Calculated properties

| compound | symmetry | case | theory | result |
|---|---|---|---|---|
| SrCo2(AsO4)2 | R-3 | - | r2SCAN+U | hole effective mass mh* in the (001) plane 11 m_0 |
| Cu4CdZnSn2S8 | P-42m | - | DFT-r2SCAN | mn* parallel to the (001) plane 0.12 m_0; electron effective mass along c 0.11 m_0 |
| AgH5O9S2 | P2_1/c | - | r2SCAN+rVV10 | compression modulus 33 GPa |
| N4NiTi6 | Cmcm | - | DFT-r2SCAN | reflectance at 450 nm 47 %; reflectance at 550 nm 48 %; reflectance at 633 nm 55 %; reflectance at 650 nm 56 % |
| Cs2Ce2HfS6 | C2/m | - | r2SCAN+rVV10 | me*[010] 0.76 m_0; electron effective mass at 7° from [101] 1.0 m_0; electron effective mass at 4° from [10−1] 2.2 m_0 |
| MnO6TiV2 | P1 | - | r2SCAN+U | energy above the convex hull 29 meV per atom; mass per unit volume 4.76 g cm⁻³ |
| Cs2Se2Zn | Ibam | - | r2SCAN+rVV10 shifted to the HSE06 gap | real part of the refractive index for E ∥ a at 589 nm 2.15; b-axis refractive index at 589 nm 2.15; n (E ∥ c, λ = 589 nm) 2.25 |
| CuUBr6 | C2 | - | r2SCAN+rVV10 | energy above the convex hull 0.0 meV per atom; cohesive energy of the solid 3.56 eV per atom; mass per unit volume 5.24 g cm⁻³; SOC-corrected formation energy -1.191 eV per atom |
| Am6MoO12 | R-3 | - | DFT-r2SCAN | number of 6d electrons per americium atom in filled states 1.1; occupied Am 6d band center relative to the Fermi level -4.88 eV; number of 5f electrons per americium atom in filled states 6.2; occupied Am 5f band center relative to the Fermi level -1.03 eV; number of 4d electrons per molybdenum atom in filled states 3.4; occupied Mo 4d band center relative to the Fermi level -6.06 eV |
| LiCeSn2 | Cmcm | - | DFT-r2SCAN | ρλ figure of merit along the worst transport axis 132 ×10⁻¹⁶ Ω m² |
| ScO | P63/m | - | DFT-r2SCAN | average partial charge on scandium by Bader partitioning 1.53 e; average partial charge on oxygen by Bader partitioning -1.48 e |
| Cl6GdNp | C2 | neptunium-237 Mössbauer spectra | r2SCAN+rVV10 | isomer shift at Np nuclei (NpAl2 standard) 29 mm/s |